Computed values

When a neutral vacant Ba site (Va$_{Ba}$) in Ba$_3$Ac (P6$_3$/mmc) (24-atom cell) is calculated with PBEsol, the density of states within about 0.4 eV of the Fermi energy is 1.723 states/eV per atom. When AlFe3 (D03, Fm-3m) is measured, the ordered moment is 1.46 μB (for Fe, 298 K, A site, neutron diffraction). When L12 AlFe$_3$ is calculated with LDA, the density of states within about 0.4 eV of the Fermi energy is 0.641 states/eV per atom, the spin polarization near the Fermi level is -43.32 % and the highest spin magnetic moment among all atomic sites is 2.347 μ_B. We ran r2SCAN on ThNi$_2$Ge$_2$ (I4/mmm) (under +0.75% of biaxial strain in the (001) plane (on the ordered crystal's own axes)) and found that its density of states within about 0.4 eV of the Fermi energy is 0.635 states/eV per atom. We ran PBE on Nb substituting for Ta in Ti2TaAl5 (P4/mmm) (1 in 4) and found that its density of states within about 0.4 eV of the Fermi energy is 0.502 states/eV per atom. We ran LDA on a Sb substitutional on As (Sb$_{As}$) (next to 3 Al and 1 Ga) in Ga$_4$Al$_3$BN$_4$As$_4$ (P3m1) (1 in 8) and found that its density of states within about 0.4 eV of the Fermi energy is 0.152 states/eV per atom. We ran PBEsol on a neutral C interstitial in TiNbCN (R3m) (28-atom cell) and found that its density of states within about 0.4 eV of the Fermi energy is 0.360 states/eV per atom. When a Cl substitutional on Te (Cl$_{Te}$) (site 3 of 4) in ordered HgS$_{0.2}$Te$_{0.8}$ (R3m) (25% Cl) is calculated with PBE, the density of states within about 0.4 eV of the Fermi energy is 0.251 states/eV per atom. We ran PBE on a neutral Se-on-Mo antisite (Se$_{Mo}$) in TaMoS$_2$Se$_2$ (P$\bar{6}$m2) (24-atom cell) and found that its density of states within about 0.4 eV of the Fermi energy is 0.514 states/eV per atom. When Li$_3$TlTe$_3$ (Pm$\bar{3}$m) is calculated with revPBE+D3(BJ) (remark: doubtful), the density of states within about 0.4 eV of the Fermi energy is 0.356 states/eV per atom. When a neutral vacant In site (Va$_{In}$) in InCu$_3$O$_2$ (R$\bar{3}$m) (24-atom cell) is calculated with r2SCAN, the density of states within about 0.4 eV of the Fermi energy is 0.167 states/eV per atom. When Sr$_3$Ti$_2$RuO$_9$ (P$\bar{3}$m1) is calculated with PBE, the density of states within about 0.4 eV of the Fermi energy is 0.198 states/eV per atom, the spin polarization near the Fermi level is -53.55 % and the highest spin magnetic moment among all atomic sites is 1.360 μ_B. When a Zr substitutional on Hf (Zr$_{Hf}$) in ordered Hf$_{0.5}$Ti$_{0.5}$H$_2$ (R$\bar{3}$m) (14.3% Zr) is calculated with PBE, the density of states within about 0.4 eV of the Fermi energy is 0.392 states/eV per atom. We ran PBE on a neutral Mo-on-Nb antisite (Mo$_{Nb}$) in NbMoSSe$_3$ (P3m1) (24-atom cell) (remark: doubtful) and found that its density of states within about 0.4 eV of the Fermi energy is 0.321 states/eV per atom. We ran SCAN on ordered Cs$_{0.25}$K$_{0.25}$Na$_{0.5}$ (P4/mmm) and found that its density of states within about 0.4 eV of the Fermi energy is 0.641 states/eV per atom. We ran WC on an As substitutional on S (As$_{S}$) (site 1 of 4) in ordered Na$_{0.5}$Li$_{0.5}$MnS$_2$ (Pmm2) (25% As) (remark: not the ground state) and found that its density of states within about 0.4 eV of the Fermi energy is 0.301 states/eV per atom, its spin polarization near the Fermi level is 27.82 %, its total spin magnetic moment of the cell is 7.006 μ_B and its highest spin magnetic moment among all atomic sites is 3.495 μ_B. We ran LDA on AlB2-type VB2 (P6/mmm) and found that its density of states within about 0.4 eV of the Fermi energy is 0.411 states/eV per atom. When α-MgPd$_3$ is calculated with PBE+SOC (remark: doubtful), the density of states within about 0.4 eV of the Fermi energy is 0.703 states/eV per atom. We ran r2SCAN on a neutral vacant Mo site (Va$_{Mo}$) (next to 4 Ir and 8 Mo) in Mo$_6$IrCu (P4/mmm) (32-atom cell) and found that its density of states within about 0.4 eV of the Fermi energy is 0.797 states/eV per atom. We ran PBE on TaNb3V2N6 (P3m1) and found that its density of states within about 0.4 eV of the Fermi energy is 0.179 states/eV per atom. When neutral H at an interstitial site (H$_{i}$) in LaB$_6$ (lanthanum hexaboride) (Pm$\bar{3}$m) (28-atom cell) is calculated with PBE+D3(BJ), the density of states within about 0.4 eV of the Fermi energy is 0.123 states/eV per atom. When a Cl substitutional on C (Cl$_{C}$) (site 1 of 3) in Hf$_6$C$_5$ (C2/m) (20% Cl) is calculated with LDA, the density of states within about 0.4 eV of the Fermi energy is 0.338 states/eV per atom. When Ru$_9$Rh (P$\bar{6}$m2) is calculated with LDA, the density of states within about 0.4 eV of the Fermi energy is 0.823 states/eV per atom. When HfZr$_2$MoB$_8$ (Pmmm) is calculated with r2SCAN, the density of states within about 0.4 eV of the Fermi energy is 0.241 states/eV per atom. When a La substitutional on Th (La$_{Th}$) in α-thorium disilicide (25% La) is calculated with AM05, the density of states within about 0.4 eV of the Fermi energy is 0.646 states/eV per atom. When ordered Sn$_{0.125}$Ge$_{0.875}$ (Pmm2) is calculated with GFN1-xTB (tight binding), the density of states within about 0.4 eV of the Fermi energy is 0.062 states/eV per atom. When a Ta substitutional on Ti (Ta$_{Ti}$) in ordered TiGa$_{0.5}$Al$_{0.5}$ (Pmmm) (under +1% of biaxial strain in the (001) plane ({100} on the underlying tetragonal axes), 25% Ta) is calculated with SCAN, the density of states within about 0.4 eV of the Fermi energy is 0.609 states/eV per atom. When Cd substituting for Zn in MoSi2-type Ti2Zn (I4/mmm) (1 in 9) is calculated with LAK, the density of states within about 0.4 eV of the Fermi energy is 0.722 states/eV per atom. We ran r2SCAN on a Pb substitutional on Ti (Pb$_{Ti}$) (site 2 of 2) in CaTi$_2$S$_4$ (P2/m) (25% Pb) and found that its density of states within about 0.4 eV of the Fermi energy is 0.397 states/eV per atom. We ran r2SCAN on Ti substituting for W in TaWMo2 (P2/m) (25% Ti) and found that its density of states within about 0.4 eV of the Fermi energy is 0.551 states/eV per atom. When a Zn substitutional on Sn (Zn$_{Sn}$) in Ag$_6$SnSb (Pmm2) (1 in 4) is calculated with PBE, the density of states within about 0.4 eV of the Fermi energy is 0.280 states/eV per atom. When Zr$_{10}$Al$_6$O (P$\bar{3}$1m) is calculated with PBE, the density of states within about 0.4 eV of the Fermi energy is 0.880 states/eV per atom. We ran LDA on LaBi$_3$Se$_4$ (Pm$\bar{3}$m) and found that its density of states within about 0.4 eV of the Fermi energy is 0.670 states/eV per atom, its C11 is 116.3 GPa, its C12 is 38.18 GPa and its C44 is -7.74 GPa.